DFT results

Calculations on an isolated pair of neutral O and K atoms (lowest electronic state found, relative to the separate atoms) with scalar-relativistic PBE0 (remark: not checked against measurements) yield an interaction energy (0.8 Å apart) of 74.09 eV, an interaction energy (0.9 Å apart) of 42.28 eV, an interaction energy (1 Å apart) of 24.64 eV, an interaction energy (1.1 Å apart) of 14.71 eV, an interaction energy (1.2 Å apart) of 8.951 eV and an interaction energy (1.3 Å apart) of 5.360 eV.
With scalar-relativistic r2SCAN, we obtain for an isolated pair of neutral H and Pt atoms (lowest electronic state found, relative to the separate atoms) (remark: not checked against measurements; lacks spin-orbit coupling, which matters here) an interaction energy (0.45 Å apart) of 180.7 eV, an interaction energy (0.5 Å apart) of 131.2 eV, an interaction energy (0.6 Å apart) of 70.79 eV, an interaction energy (0.7 Å apart) of 38.71 eV, an interaction energy (0.8 Å apart) of 20.74 eV and an interaction energy (0.9 Å apart) of 10.30 eV.
With scalar-relativistic r2SCAN, we obtain for a single gas-phase pair of neutral Li and Rh atoms (lowest-energy state found, with respect to the isolated atoms) (remark: not checked against measurements) an interaction energy (1.4 Å apart) of 2.728 eV, an interaction energy (1.5 Å apart) of 1.377 eV, an interaction energy (1.6 Å apart) of 0.447 eV, an interaction energy (1.8 Å apart) of -0.746 eV and an interaction energy (2 Å apart) of -1.414 eV.
With scalar-relativistic CCSD(T), we obtain for a single gas-phase pair of neutral N and Al atoms (lowest-energy state found, with respect to the isolated atoms) (remark: not checked against measurements) an interaction energy (0.3 Å apart) of 981.0 eV, an interaction energy (0.35 Å apart) of 680.3 eV, an interaction energy (0.4 Å apart) of 480.7 eV, an interaction energy (0.45 Å apart) of 346.2 eV, an interaction energy (0.5 Å apart) of 254.2 eV and an interaction energy (0.6 Å apart) of 145.3 eV.
With scalar-relativistic CCSD(T), we obtain for an isolated pair of neutral Co and Rh atoms (lowest electronic state found, relative to the separate atoms) (remark: not checked against measurements) an interaction energy (0.3 Å apart) of 7805.6 eV, an interaction energy (0.35 Å apart) of 5242.9 eV, an interaction energy (0.4 Å apart) of 3637.2 eV, an interaction energy (0.45 Å apart) of 2598.5 eV, an interaction energy (0.5 Å apart) of 1909.3 eV and an interaction energy (0.6 Å apart) of 1016.7 eV.
With scalar-relativistic LDA, we obtain for an isolated pair of neutral Li and Os atoms (lowest electronic state found, relative to the separate atoms) (remark: not checked against measurements; lacks spin-orbit coupling, which matters here) an interaction energy (0.7 Å apart) of 119.0 eV, an interaction energy (0.8 Å apart) of 70.73 eV, an interaction energy (0.9 Å apart) of 42.15 eV, an interaction energy (1 Å apart) of 25.08 eV, an interaction energy (1.1 Å apart) of 14.95 eV and an interaction energy (1.2 Å apart) of 9.024 eV.
Calculations on a single gas-phase pair of neutral S and Pt atoms (lowest-energy state found, with respect to the isolated atoms) with scalar-relativistic CCSD(T) (remark: not checked against measurements; lacks spin-orbit coupling, which matters here) yield an interaction energy (1.6 Å apart) of 1.784 eV, an interaction energy (1.8 Å apart) of -2.941 eV and an interaction energy (2 Å apart) of -4.139 eV.
Calculations on a single gas-phase pair of neutral Mo and Pt atoms (lowest-energy state found, with respect to the isolated atoms) with scalar-relativistic Hartree-Fock (remark: not checked against measurements; lacks spin-orbit coupling, which matters here) yield an interaction energy (1.1 Å apart) of 153.1 eV, an interaction energy (1.2 Å apart) of 95.43 eV, an interaction energy (1.3 Å apart) of 59.98 eV, an interaction energy (1.4 Å apart) of 38.15 eV, an interaction energy (1.5 Å apart) of 24.43 eV and an interaction energy (1.6 Å apart) of 16.01 eV.
Calculations on a single gas-phase pair of neutral Mg and W atoms (lowest-energy state found, with respect to the isolated atoms) with scalar-relativistic LDA (remark: not checked against measurements) yield an interaction energy (0.25 Å apart) of 8422.1 eV, an interaction energy (0.3 Å apart) of 5346.4 eV, an interaction energy (0.35 Å apart) of 3560.4 eV, an interaction energy (0.4 Å apart) of 2471.9 eV, an interaction energy (0.45 Å apart) of 1765.9 eV and an interaction energy (0.5 Å apart) of 1281.4 eV.
Calculations on a single gas-phase pair of neutral Ru and Re atoms (lowest-energy state found, with respect to the isolated atoms) with scalar-relativistic LDA (remark: not checked against measurements; lacks spin-orbit coupling, which matters here) yield an interaction energy (1.8 Å apart) of -4.610 eV and an interaction energy (2 Å apart) of -5.801 eV.
Calculations on a single gas-phase pair of neutral Sr and I atoms (lowest-energy state found, with respect to the isolated atoms) with scalar-relativistic CCSD(T) (remark: not checked against measurements) yield an interaction energy (0.4 Å apart) of 5504.5 eV, an interaction energy (0.45 Å apart) of 3925.2 eV, an interaction energy (0.5 Å apart) of 2906.8 eV, an interaction energy (0.6 Å apart) of 1697.6 eV, an interaction energy (0.7 Å apart) of 1016.6 eV and an interaction energy (0.8 Å apart) of 618.0 eV.
Calculations on a single gas-phase pair of neutral Na and Hf atoms (lowest-energy state found, with respect to the isolated atoms) with scalar-relativistic Hartree-Fock (remark: not checked against measurements; lacks spin-orbit coupling, which matters here) yield an interaction energy (2.6 Å apart) of 0.842 eV and an interaction energy (2.8 Å apart) of 0.488 eV.